First-principles data

According to RPBE, Ti replacing Al at the coincidence heterointerface of Al3Sc(111) and the N-terminated (111) face of TiN (one solute atom per 0.87 nm², matched at 1:4 surface cells, rotated by 0°, TiN strained by -3.4% and -3.4%) (remark: the same calculation in r2SCAN missed its lab check; an idealized interface, with no sites tried inside the TiN; the conductor would break within itself first) has a Rice-Wang change in work of separation per solute atom, solute on the TiN fracture surface (negative if embrittling) of -1.96 eV.
At the RPBE level, hafnium at the commensurate interface between Cu(111) and the Ta-terminated (0001) surface of trigonal Ta2N (one solute atom per 0.72 nm², matched at 13:9 surface cells, rotated by 13.9°, Ta2N strained by -1.2% and -1.2%) (remark: the same calculation in r2SCAN missed its lab check; an idealized interface, with no sites tried inside the Ta2N; the conductor would break within itself first) shows a change in ideal work of separation per segregant atom, Rice-Wang thermodynamic model, segregant on the Cu fracture surface (negative if embrittling) of 0.16 eV.
According to RPBE, W at the Σ19 (331)[1-10] symmetric tilt grain boundary in fcc Cu (one solute atom per 1.11 nm²) (remark: only its sign in r2SCAN was checked against measurements) has a Rice-Wang ΔW_sep per solute, most favorable free-surface site on either side of the fracture (< 0 embrittling) of 0.15 eV.
At the r2SCAN level, V solute atom at the [1-10]-axis Σ3 symmetric tilt CSL boundary on the (111) plane of bcc Mo (one solute atom per 0.69 nm²) (remark: only its sign was checked against measurements) shows a solute-induced change in the work of separation per solute atom in the Rice-Wang model, solute staying where cleavage leaves it (negative = embrittling) of 0.23 eV and a change in work of separation per area, solute retained at the site exposed by cleavage of 0.05 J m-2.
At the r2SCAN level, Cr at the Cu(111)/TaN(0001) coincidence interface with Ta-terminated WC-type TaN (one solute atom per 0.66 nm², matched at 4:3 surface cells, rotated by 30°, TaN strained by -0.6% and -0.6%) (remark: this method missed its lab check; an idealized interface, with no sites tried inside the TaN; the host has moments that may be an artifact; the conductor would break within itself first) shows a Rice-Wang change in work of separation per solute atom, solute on the TaN fracture surface (negative if embrittling) of -0.31 eV and a ΔW_sep (solute on the TaN fracture surface) of -0.07 J m-2.
At the r2SCAN level, Cu-for-Sc substitution at the CSL interface of Al3Sc(111) and WC-type TaN(0001) (Ta-terminated) (one solute atom per 0.87 nm², matched at 1:4 surface cells, rotated by 0°, TaN strained by -1.6% and -1.6%) (remark: this method missed its lab check; an idealized interface, with no sites tried inside the TaN; the host has moments that may be an artifact; the conductor would break within itself first) shows a Rice-Wang change in work of separation per solute atom, solute on the Al3Sc fracture surface (negative if embrittling) of 0.08 eV and a ΔW_sep (solute on the Al3Sc fracture surface) of 0.01 J m-2.
According to PBEsol, argon impurity at the (10-11)[1-210] symmetric tilt boundary in hexagonal close-packed ruthenium (one solute atom per 0.66 nm²) (remark: only its sign in r2SCAN was checked against measurements) has a solute-induced change in the work of separation per solute atom in the Rice-Wang model, solute staying where cleavage leaves it (negative = embrittling) of -6.32 eV.
According to PBEsol, Sn substitution for W at the (112)[1-10] symmetric tilt GB in C11b-type WSi2 (one solute atom per 0.82 nm²) (remark: not checked against measurements) has a solute-induced change in the work of separation per solute atom in the Rice-Wang model, solute staying where cleavage leaves it (negative = embrittling) of -3.18 eV.
At the r2SCAN level, C solute atom at the [001] symmetric tilt Σ5 (210) grain boundary in face-centred cubic Au (one solute atom per 0.76 nm²) (remark: only its sign was checked against measurements) shows a Rice-Wang ΔW_sep per solute, most favorable free-surface site on either side of the fracture (< 0 embrittling) of -0.40 eV and a change in work of separation per unit area (solute at its most stable site on either fracture surface) of -0.08 J m-2.
At the r2SCAN level, tetragonal MoSi2(110) ∥ 3C-SiC(111) (Si-terminated) coincidence interface with Mn on an Mo site (one solute atom per 0.71 nm², matched at 4:9 surface cells, rotated by 0.1°, SiC strained by -2% and -2.3%) (remark: this method missed its lab check; an idealized interface, with no sites tried inside the SiC) shows a Rice-Wang change in work of separation per solute atom, solute on the MoSi2 fracture surface (negative if embrittling) of -0.13 eV and a ΔW_sep (solute on the MoSi2 fracture surface) of -0.03 J m-2.
At the RPBE level, W-for-Ru substitution at the CSL interface of RuAl(110) and WC-type TaN(0001) (Ta-terminated) (one solute atom per 1.51 nm², matched at 6:10 surface cells, rotated by 24.7°, TaN strained by 1.6% and -0.5%) (remark: the same calculation in r2SCAN missed its lab check; an idealized interface, with no sites tried inside the TaN; the conductor would break within itself first) shows a Rice-Wang change in work of separation per solute atom, solute on the TaN fracture surface (negative if embrittling) of 0.78 eV.
At the RPBE level, W substitution for Al at the Al-terminated θ-CuAl2(001) ∥ Ta-terminated WC-type TaN(0001) CSL interface (one solute atom per 1.08 nm², matched at 3:15 surface cells, rotated by 15°, TaN strained by 0.1% and -3.7%) (remark: the same calculation in r2SCAN missed its lab check; an idealized interface, with no sites tried inside the TaN; a lower, rearranged form isn't counted; the conductor would break within itself first; the fracture surfaces are metastable) shows a Rice-Wang change in work of separation per solute atom, solute on the CuAl2 fracture surface (negative if embrittling) of -0.71 eV.
According to r2SCAN, phosphorus on Mo sites in the tetragonal MoSi2(110) / N-terminated TiN(111) coincidence interface (one solute atom per 0.71 nm², matched at 4:9 surface cells, rotated by 0.1°, TiN strained by 0.9% and 0.6%) (remark: this method missed its lab check; an idealized interface, with no sites tried inside the TiN; the fracture surfaces are metastable) has a Rice-Wang change in work of separation per solute atom, solute on the MoSi2 fracture surface (negative if embrittling) of -2.89 eV and a ΔW_sep (solute on the MoSi2 fracture surface) of -0.65 J m-2.
At the PBEsol level, interstitial N at the coincidence interface of C54 TiSi2(001) with N-terminated wurtzite AlN(000-1) (one solute atom per 0.79 nm², matched at 4:9 surface cells, rotated by 0.1°, AlN strained by 2.5% and 1.9%, with a the shortest axis and c the longest) (remark: the same calculation in r2SCAN missed its lab check; an idealized interface, with no sites tried inside the AlN; on the faces it's nearly two separate defects; the fracture surfaces are metastable; may depend strongly on the coverage; the conductor would break within itself first; includes a transfer of charge that parted faces wouldn't have) shows a Rice-Wang change in work of separation per solute atom, solute on the AlN fracture surface (negative if embrittling) of 0.92 eV.
According to PBEsol, Ta at the coincidence-site interface formed by Cu(111) and 3C-SiC(-1-1-1) with C termination (one solute atom per 0.72 nm², matched at 13:9 surface cells, rotated by 13.9°, SiC strained by -1.4% and -1.4%) (remark: the same calculation in r2SCAN missed its lab check; an idealized interface, with no sites tried inside the SiC; includes a transfer of charge that parted faces wouldn't have) has a Rice-Wang change in work of separation per solute atom, solute on the SiC fracture surface (negative if embrittling) of -1.38 eV.
At the PBEsol level, Cu substituting for Al at the coincidence interface of RuAl(110) with Si-terminated 3C-SiC(111) (one solute atom per 1.64 nm², matched at 13:20 surface cells, rotated by 16.1°, SiC strained by 0.8% and -1.3%) (remark: the same calculation in r2SCAN missed its lab check; an idealized interface, with no sites tried inside the SiC) shows a Rice-Wang change in work of separation per solute atom, solute on the RuAl fracture surface (negative if embrittling) of 0.69 eV.
At the HSE06 level, titanium replacing Hf at the (011) twin boundary in monoclinic HfO2 (charge 0, one solute atom per 1.13 nm²) (remark: not checked against measurements; the cut leaves faces that lie above the crystal's plain ones) shows a Rice-Wang ΔW_sep per solute, most favorable free-surface site on either side of the fracture (< 0 embrittling) of -0.44 eV.
According to PBEsol, Pd substituting for Cu at the Σ5 (310)[001] symmetric tilt grain boundary in θ-CuAl2 (one solute atom per 0.91 nm²) (remark: not checked against measurements) has a Rice-Wang ΔW_sep per solute, most favorable free-surface site on either side of the fracture (< 0 embrittling) of 0.11 eV.
According to RPBE+D4, Ti solute at the Mo(110)∥BLG coincidence-lattice interface (one solute atom per 1.12 nm², matched at 16:22 surface cells, rotated by 6.2°, graphene strained by -0.1% and -2.6%) (remark: the same calculation in r2SCAN missed its lab check; an idealized interface, with no sites tried inside the graphene; its dispersion energy is unsure; its electronic state is unsure) has a change in ideal work of separation per segregant atom, Rice-Wang thermodynamic model, segregant on the Mo fracture surface (negative if embrittling) of -0.23 eV.
According to r2SCAN, RuAl(110)/SiO2(0001) coincidence interface (α-quartz, O-terminated), Mo on Ru site (one solute atom per 1.26 nm², matched at 10:6 surface cells, rotated by 0°, SiO2 strained by 1.1% and -1%) (remark: this method missed its lab check; an idealized interface, with no sites tried inside the SiO2; the partner has distorted; may not be fully relaxed; the host has moments that may be an artifact; the interface was relaxed in a higher electronic state; the conductor would break within itself first; the fracture surfaces are metastable; the bare oxygen-rich face may have a lower form) has a Rice-Wang change in work of separation per solute atom, solute on the RuAl fracture surface (negative if embrittling) of 0.23 eV and a ΔW_sep (solute on the RuAl fracture surface) of 0.03 J m-2.
According to r2SCAN, cobalt substituting for aluminum at the Σ7 (321)[-111] symmetric tilt grain boundary in CsCl-type RuAl (one solute atom per 1.00 nm²) (remark: not checked against measurements; the host has moments that may be an artifact) has a solute-induced change in the work of separation per solute atom in the Rice-Wang model, solute staying where cleavage leaves it (negative = embrittling) of 0.17 eV, a change in work of separation per area, solute retained at the site exposed by cleavage of 0.03 J m-2 and a segregation energy at the free surface without solute redistribution after cleavage, zero at a substitutional site in bulk RuAl (negative = segregates) of -0.05 eV.
At the RPBE level, Ni substituting for Co at the coincidence interface of Si-terminated CoSi2(111) with β-Si3N4(0001) (one solute atom per 0.49 nm², matched at 4:1 surface cells, rotated by 0°, Si3N4 strained by -1.2% and -1.2%) (remark: the same calculation in r2SCAN missed its lab check; an idealized interface, with no sites tried inside the Si3N4; depends on the coverage, as the cell is narrow; the fracture surfaces are metastable) shows a Rice-Wang change in work of separation per solute atom, solute on the CoSi2 fracture surface (negative if embrittling) of -0.03 eV.
According to RPBE, Cu on the Si site at the Pnma NiSi(010)/Ta-terminated WC-type TaN(0001) coincidence interface (one solute atom per 1.42 nm², matched at 5:19 surface cells, rotated by 7.4°, TaN strained by 3.5% and -3%) (remark: the same calculation in r2SCAN missed its lab check; an idealized interface, with no sites tried inside the TaN; the conductor would break within itself first) has a Rice-Wang change in work of separation per solute atom, solute on the TaN fracture surface (negative if embrittling) of -0.07 eV.
According to r2SCAN, P at the coincidence interface of Rh(111) with TiN(001) (one solute atom per 1.00 nm², matched at 16:11 surface cells, rotated by 4.3°, TiN strained by 2.4% and -0.8%) (remark: this method missed its lab check; an idealized interface, with no sites tried inside the TiN; the host has moments that may be an artifact) has a change in ideal work of separation per segregant atom, Rice-Wang thermodynamic model, segregant on the Rh fracture surface (negative if embrittling) of -0.91 eV and a change in work of separation per unit area (solute on the Rh fracture surface) of -0.15 J m-2.
At the PBEsol level, RhAl(110)/SiO2(0001) coincidence interface (α-quartz, O-terminated), Co on Rh site (one solute atom per 1.25 nm², matched at 10:6 surface cells, rotated by 0°, SiO2 strained by 0.9% and -1.1%) (remark: the same calculation in r2SCAN missed its lab check; an idealized interface, with no sites tried inside the SiO2; the partner has distorted; the conductor would break within itself first; the fracture surfaces are metastable; the bare oxygen-rich face may have a lower form) shows a Rice-Wang change in work of separation per solute atom, solute on the RhAl fracture surface (negative if embrittling) of 0.45 eV.
At the RPBE level, F in an interstitial site at the (10-12) twin boundary of WC-structured TaN (one solute atom per 0.69 nm²) (remark: not checked against measurements) shows a solute-induced change in the work of separation per solute atom in the Rice-Wang model, solute staying where cleavage leaves it (negative = embrittling) of -2.33 eV.
According to r2SCAN, W on Cu sites at the coincidence-matched interface of TiN(001) with Al-terminated θ-CuAl2(001) (one solute atom per 0.72 nm², matched at 1:4 surface cells, rotated by 0°, TiN strained by 0.3% and 0.3%) (remark: this method missed its lab check; an idealized interface, with no sites tried inside the TiN; may depend strongly on the coverage) has a Rice-Wang change in work of separation per solute atom, solute on the CuAl2 fracture surface (negative if embrittling) of 0.55 eV and a ΔW_sep (solute on the CuAl2 fracture surface) of 0.12 J m-2.